DFT results

H_i near the Al2O3/InP(001) interface with In termination, 1.5 Å into the InP from interface 2, the lower cation-terminated (001) face of InP against Al2O3, bonded to 1 P at charge +1, bonded to 2 In at charge -1 | TASK (remark: one site in one model; a metastable level in HSE06; the same calculation in HSE06 missed its lab check) | ε(+1/0) − E_VBM, InP 1.71 eV | ε(0/-1) − E_VBM, InP 1.12 eV